| Compound | Space group | Case | Method | Remark | Result |
|---|---|---|---|---|---|
| W3Mo5 | P-4m2 | - | AM05 | doubtful: the average over energy may be far from the value at the Fermi level itself, and can even change the other way | density of electronic states g(E) within roughly 0.2 eV on either side of the Fermi level 0.568 states/eV per atom |
| triclinic Cd2SnPbPSb3 | P1, #1 | - | DFT-PBEsol | - | density of electronic states g(E) within roughly 0.2 eV on either side of the Fermi level 0.068 states/eV per atom |
| hexagonal TiCo5 | P-62m, #189 | - | mBEEF | doubtful | density of electronic states g(E) within roughly 0.2 eV on either side of the Fermi level 0.866 states/eV per atom; spin polarisation of the electronic states near the Fermi level -57.82 %; highest spin moment of any atom 1.541 μ_B |
| orthorhombic NbNi3 | Pmmn, #59 | +2% axial strain along [010] at fixed cross-section | v2-sregTM | - | density of electronic states g(E) within roughly 0.2 eV on either side of the Fermi level 0.680 states/eV per atom |